First-principles data

Si(100)-(2×1) with every dimer capped by one OH and one H, the OH groups aligned on one side of the row, C atom (in C6H16HfN2; bonded to 2 H, N and C; one of 2 alike) of the adsorbed product of the step O-H* + O-Hf(NEtMe)3* → (O)2Hf(NEtMe)2* + HNEtMe (earlier: Hf(NEtMe)4 binds at O-H and loses NEtMe as HNEtMe), θ = 0.85 nm⁻² / r2SCAN+rVV10 (remark: the product may have lower forms) / r(C-H): 1.10 angstrom / r(C-N): 1.45 angstrom / d_C-C: 1.52 angstrom / vertical distance above the highest heavy atom of the adsorbate-free surface: 2.5 angstrom
(110) surface of molybdenum with a 2×1 superstructure of oxygen in threefold hollows at half-monolayer coverage, C atom (bonded to H and 2 C; one of 2 alike) of intact adsorbed thiophene, θ = 0.89 nm⁻² / r2SCAN+rVV10 / r(C-H): 1.08 angstrom / smallest bonded C–C distance: 1.36 angstrom / longest C-C bond distance: 1.42 angstrom / vertical distance above the highest heavy atom of the adsorbate-free surface: 2.9 angstrom
dehydrated a-SiO2 surface carrying free OH groups (1.4 per nm²) alongside strained, exposed Si atoms, C atom (bonded to H, N and C) of intact adsorbed pyrrole, θ = 0.69 nm⁻² / r2SCAN+rVV10 (remark: one small patch, and a learned potential made the glass; the surface is metastable, as it has a lower form) / r(C-H): 1.08 angstrom / r(C-N): 1.32 angstrom / d_C-C: 1.41 angstrom / vertical distance above the highest heavy atom of the adsorbate-free surface: 0.3 angstrom
Ru(0001) slab with an ordered (2×2) overlayer of O adatoms in threefold hcp positions (¼ monolayer), C atom (bonded to 3 H and Pt; one of 2 alike) of intact adsorbed Pt(MeCp)Me3, θ = 0.99 nm⁻² / r2SCAN+rVV10 (remark: partly dissociated, with a bond stretched by over 18%) / r(C-H): 1.09 angstrom / r(C-Pt): 2.04 angstrom / vertical distance above the highest heavy atom of the adsorbate-free surface: 2.9 angstrom
hydroxylated m-HfO2(-111) with terminal and bridging OH coverages of 2.3 and 2.3 nm⁻², C atom (bonded to 3 H and Hf) of intact adsorbed Hf(MeCp)2Me(OMe), θ = 0.76 nm⁻² / r2SCAN+rVV10 / r(C-H): 1.09 angstrom / r(C-Hf): 2.27 angstrom / vertical distance above the highest heavy atom of the adsorbate-free surface: 1.8 angstrom
clean α-Al2O3(0001) surface, C atom (bonded to 3 H and Si; C-Si 1.85 Å; one of 2 alike) of intact adsorbed SiMe3(OMe), θ = 0.73 nm⁻² / r2SCAN+rVV10 (remark: at best metastable, as a reacted form is lower) / r(C-H): 1.09 angstrom / vertical distance above the highest heavy atom of the adsorbate-free surface: 3.0 angstrom